| Formula | Space group | System | Method | Result |
|---|---|---|---|---|
| Ti3RuPd4 | P4/mmm | - | optB88-vdW | electronic density of states near the Fermi level (within about 0.2 eV) 0.549 states/eV per atom |
| Ta5NbMo6(001) | Immm | 13.5 Å thin film | r2SCAN+SOC | electronic density of states near the Fermi level (within about 0.2 eV) 0.782 states/eV per atom |
| Nb3W4Mo4 | - | slab model of the (100) surface, thickness t ≈ 14 Å (ordered-cell indices) | WC | electronic density of states near the Fermi level (within about 0.2 eV) 0.608 states/eV per atom |
| BaSrAu4 | - | slab model of the (100) surface, ~7 Å thick ({11-20} of the parent hexagonal lattice), outermost Au replaced by Ni | vdW-DF-C09 | electronic density of states near the Fermi level (within about 0.2 eV) 1.354 states/eV per atom; near-EF spin polarization -55.58 %; maximum local spin moment 0.450 Bohr magnetons |